DFT results

Q: What does rev-vdW-DF2 give for MoO(OH)Cl2/Mo(110)?
A: The sum of net atomic Bader charges over the adsorbate is -2.09 e, the change in work function due to adsorption of one adsorbate per 1.12 nm² is -0.57 eV and the highest adsorbate normal-mode frequency (harmonic approximation) is 3599 cm^-1.

Task: estimate the r2SCAN+rVV10 result for hexafluoroacetylacetone (enol) adsorbed on amorphous HfO2 with 6.7 OH per nm² (coverage 0.84 per nm², intact) (remark: one small patch, and a learned potential made the glass; at best metastable, as a reacted form is lower in r2SCAN+rVV10; a bond of the surface opens).
Answer: adsorbate charge state from Bader charge analysis (net charge, electron gain negative) -0.29 e and change in vacuum level on adsorption 0.16 eV